DFT results

Q: What does HSE06 at r²SCAN's lattice give for N_O–W_Hf in HZO (HfZrO4) in Pc (polar o-phase, alternating Hf/Zr (001) layers, q = +3, 3-coordinate O site, defect point group C1) (remark: the structure may be metastable in r2SCAN)?
A: The N–O bond length at the defect is 1.437 Å.

Task: estimate the RPBE at r²SCAN's lattice result for a N_O center in beta-gallium oxide (Cs-symmetric center with net charge +1 at a 3-coordinated oxygen position).
Answer: N–O bond length at the defect 1.556 Å